First-principles data

[MACE-MPA-0 (machine-learned potential)] orthorhombic B2O4Pb (space group #66) (remark: without LO-TO splitting): highest phonon wavenumber at q = 0 (without LO–TO splitting) = 1065 cm^-1
[r2SCAN+D3(BJ)] orthorhombic AsGa3InSb3 (space group #38) (remark: doubtful: the gap is so narrow that the bands may be inverted): electron effective mass m* = 0.02 m_0
[r2SCAN+SOC] monoclinic Se3Ta2 (space group #11), -0.75% biaxial strain in the (100) plane: electronic density of states near the Fermi level (within about 0.2 eV) = 0.366 states/eV per atom
[HSE06] cubic Al2Ca6O (space group #225): calculated VBM–CBM gap = 0.00 eV